DFT results

With PBEsol, we obtain for monoclinic N₆Zn (space group C2, monoclinic) a softest optical mode frequency at q = 0 (negative if unstable) of 54.26 cm^-1, an average high-frequency dielectric constant of 3.071 and an orientationally averaged refractive index in the long-wavelength limit of 1.752. Calculations on tetragonal AuTa₄ (space group I4/m, tetragonal) (+1% biaxial strain in the (110) plane) with PBEsol (remark: without LO-TO splitting) yield an ω_max(Γ) of 182 cm^-1. With HSE06, we obtain for tetragonal AlAuHg₂S₄ (space group I4̄2m, tetragonal) (on the lattice of AgHg2AlS4) a softest optical mode frequency at q = 0 (negative if unstable) of -28.61 cm^-1. With r2SCAN+D3(BJ)-ATM, we obtain for orthorhombic AlNa₃P₂ (space group Ibam, orthorhombic) a Γ-point frequency of the computational cell's topmost phonon branch of 415.1 cm^-1.